{"compound": "Mo4S4SeTe3", "space_group": "P3m1", "method": "rev-vdW-DF2", "formation energy [eV/atom]": -0.64}
{"compound": "Sn2GeSi3N8", "space_group": "Pm", "method": "SevenNet-0 (machine-learned potential)", "formation energy [eV/atom]": -0.35}
{"compound": "AuGaH4", "space_group": "Cmmm", "method": "DFT-LDA", "remark": "doubtful: it includes the strain energy of another functional's geometry", "formation energy [eV/atom]": 0.22}
{"compound": "Hf3AlC2 MAX phase", "space_group": "P63/mmc", "method": "WC", "remark": "doubtful: it includes the strain energy of another functional's geometry", "formation energy [eV/atom]": -0.86}